With SOGGA11, we obtain for Sr6Pb2SO (#225) a volume of 34.0 Å³/atom. With PBEsol, we obtain for K2Na2ZrS3Se (#8) (remark: doubtful: the cells may differ in a second way, such as a distortion that only some of them made, so their differences needn't come from the stated change) a volume of 34.7 Å³/atom. With HSE06, we obtain for Ga2Al2As3Sb (#38) a calculated smallest direct gap of 0.875 eV. Calculations on WSi5C6 (P3m1) with HSE03 yield a calculated band gap of 0.00 eV.